Simulation summary

| Formula | Space group | System | Theory | Result |
|---|---|---|---|---|
| (111)-oriented vacancy-ordered double perovskite cesium hexachlorohafnate surface | - | 5.9 Å film | PBEsol | electron affinity 2.59 eV |
| SnSi3O8 | Cmmm | B substituting for Si (site 1 of 2), 1 in 6 | LDA | length of lattice vector a 6.013 Å; cell length b 6.173 Å; c-axis lattice parameter 5.721 Å; average distance from the impurity site to the 6 nearest atoms 1.965 Å; relative variation of the volume per atom 1.629 % |
| orthorhombic SnGe2SiO8 | Pmmm, No. 47 | neutral Sn antisite on the Ge site (site 2 of 2), 36-atom cell, from the pure elements | MACE-MPA-0 (machine-learned potential) | E_form 0.68 eV |
| BiRb3 | - | (0001) thin film, about 12 Å thick | LDA | ionization energy 2.41 eV |
| orthorhombic FeB (iron monoboride) | Pnma, No. 62 | (001) surface plane, 4.0 Å film | PBEsol | total magnetic moment per atom 0.98 μB/atom |
| Co | Fm-3m | Mn substituting for Co, 1 in 27 | PBEsol | density of electronic states g(E) within roughly 0.4 eV on either side of the Fermi level 1.196 states/eV per atom; near-EF spin polarization -51.32 %; net spin magnetisation per cell 44.9 μ_B; highest spin magnetic moment among all atomic sites 2.760 μ_B |
| trigonal Si3CGe2 | P3m1, No. 156 | Ga incorporated on the Si sublattice (next to 1 C), 1 in 12 | GFN1-xTB (tight binding) | density of electronic states g(E) within roughly 0.4 eV on either side of the Fermi level 0.159 states/eV per atom |
| orthorhombic NbTiSrBaO6 | Pmmm, No. 47 | - | PBEsol | computed energy band gap 0.00 eV |